DFT results

When LuMoO4Cl in P-1 is calculated with B3LYP, the calculated band gap is 4.47 eV.
We ran PET-MAD-S 1.6 (machine-learned potential) on CaMg₃Rh₄N₄ in I4̄2m, tetragonal and found that its shear modulus (Hill average) is 54.60 GPa, its Young's modulus (Hill average) is 146.0 GPa, its highest zone-centre vibration of the computed cell is 903.4 cm⁻¹, its energy of mixing from CaRhN and MgRhN in the P42/mmc structure is -2.795 meV/atom and its Poisson's ratio (Hill average) is 0.337.